rutile-type rhodium dioxide, (100) surface plane, 11.2 Å thick layer by LDA (remark: doubtful: it includes the strain energy of another functional's geometry) → surface energy γ 2.1 J m⁻²
Ta2NbSi6 (C222), (001) surface, 13.1 Å film by GGA-PBE → electron work function 4.3 eV
orthorhombic titanium dioxide (TiO2) (Pnma), (010) surface plane, 3.7 Å thick layer by MACE-MPA-0 (machine-learned potential) (remark: doubtful) → surface energy γ 0.3 J m⁻² [observed: TiO2 (rutile, P42/mnm): mean surface energy 2.2 J/m² (calorimetry)]
orthorhombic indium gallium arsenide InGa2As3 (Imm2), (100) surface plane, 8.1 Å thick layer by HSE06@PBE → IP 5.3 eV
GeIn2Te4, I(Te) (3-fold site) in a sheet, sublattice concentration 1/16 by r²SCAN → mean density of states in a window of roughly ±0.4 eV centred on EF 0.207 states/eV per atom
Hf2GeSi3N8 (Pm) by PET-OMAD-S (machine-learned potential) → ΘD (elastic) 451.0 K
tetragonal calcium lead fluoride Ca3PbF8 (P4/mmm), Bi(Pb), sublattice concentration 1/4 by PBE+D3(BJ) (remark: doubtful) → total spin magnetic moment of the cell 1 μB, maximum site-projected spin moment 0.393 μB
triclinic BiSbSeTe2 (P1), neutral Va(Te) (next to 3 Bi and 3 Sb), 30-atom cell, μi = μi(pure element) by PET-OMAD-S+D3(BJ) (machine-learned potential) → energy of formation 1.6 eV
hexagonal Ti4SiPd (P-6m2), (11-20) surface plane, 4.5 Å thick layer by PW91 → mean density of states in a window of roughly ±0.2 eV centred on EF 1.912 states/eV per atom
L12 Pt3Zn (Pm-3m) by GGA-PBEsol → mean density of states in a window of roughly ±0.4 eV centred on EF 0.755 states/eV per atom
rhombohedral rubidium potassium chloride RbKCl2 (R-3m), (11-20) surface plane, 6.8 Å thick layer by GGA-PBE (remark: doubtful: it includes the strain energy of another functional's geometry) → surface energy γ 0.3 J m⁻²
monoclinic magnesium zinc oxide MgZnO2 (C2/m), (010) surface plane, 7.5 Å thick layer by r²SCAN+D3(BJ) → electron affinity (EA) 3.5 eV
tetragonal hafnium titanium nitride HfTiN2 (P4/mmm) by GGA-PBE → ΔHf -1.7 eV per atom
mercury magnesium sulfide HgMgS2, (110)-oriented slab, slab thickness ca. 11 Å, Miller indices {100} referred to the underlying cubic lattice by WC (remark: doubtful) → mean density of states in a window of roughly ±0.2 eV centred on EF 0.159 states/eV per atom
3R-NbS2 (R3m), sheet, 4 layers by rev-vdW-DF2 → mean density of states in a window of roughly ±0.2 eV centred on EF 0.861 states/eV per atom
rhombohedral Pb4CdSTe4 (R3m), (11-20) surface plane, 4.4 Å thick layer by LDA → electron affinity (EA) 4.0 eV
dhcp palladium (P6_3/mmc), (10-10) surface plane, 7.1 Å thick layer by RPBE → mean density of states in a window of roughly ±0.2 eV centred on EF 2.338 states/eV per atom
InTe (C2/m), (010) surface, 4.4 Å film by PBE+D3(BJ) (remark: doubtful: it includes the strain energy of another functional's geometry) → surface energy γ 0.3 J m⁻²
triclinic Na2H6SeSO10 (P1) by r²SCAN+D4 → cell volume per atom 11 A^3/atom
tetragonal intermetallic AgNiIn (I4mm) by r²SCAN → cell volume per atom 16 A^3/atom
monoclinic Sn5S3Se7 (Cm) by PBE+D3(BJ) → cell length a 23.03 angstrom, unit-cell parameter b 3.793 angstrom, lattice parameter c 8.855 angstrom, density 5.560 g/cm^3, mean nearest-neighbor separation 2.657 angstrom, β angle of the conventional unit cell 106.4 deg
wurtzite gallium arsenide (P6_3mc), (10-10) surface plane, 14.1 Å thick layer by PBE+D3 → calculated bandgap energy 0.7 eV [observed: bulk GaAs (F-43m): band gap 1.43 eV (bulk)]
BN (F-43m), (110) surface, 16.7 Å film by LDA → surface energy γ 3.5 J m⁻²
trigonal Ga4TeSeS2 (P3m1), Bi(Te), sublattice concentration 1/4 by PBE+D3(BJ) (remark: doubtful: the moment doesn't fit the electron count, so bands are partly filled on this k-mesh) → calculated energy gap between occupied and unoccupied states 0.000 eV
W4S3O5 (Cm), sheet, 2 layers by MACE-MPA-0+D3(BJ) (machine-learned potential) → cleavage energy Ecl 0.1 J m⁻²
CsCl-type LaZn (Pm-3m) by GGA-PBE → mean density of states in a window of roughly ±0.4 eV centred on EF 0.996 states/eV per atom
beta-tin nitride (P6_3/m), neutral Va(N) (site 2 of 2), 28-atom cell, N-rich growth conditions by vdW-DF-C09 (remark: doubtful: it includes the strain energy of another functional's geometry) → energy of formation 1.0 eV
monoclinic intermetallic ZrWAl6 (C2/m), neutral Zr(Al) (next to 8 Al, 3 W and 1 Zr), biaxially strained by +1% in the (001) plane (tetragonal {101}), cell of 24 atoms by GGA-PBEsol → mean density of states in a window of roughly ±0.4 eV centred on EF 0.372 states/eV per atom
monoclinic intermetallic TaW3Ag (Cm), (010) surface plane, 4.6 Å thick layer by PET-OMAD-S (machine-learned potential) → surface energy γ 2.5 J m⁻²
rock-salt lanthanum arsenide (Fm-3m), (001) surface plane, 6.1 Å thick layer by revPBE → electron work function 3.3 eV
LaYO3 (P-3m1), (11-20) surface, 3.8 Å film by LDA → surface energy γ 1.2 J m⁻²
monoclinic Ti3NbCN3 (Cm), (010) surface plane, 6.0 Å thick layer by WC → electron work function 3.3 eV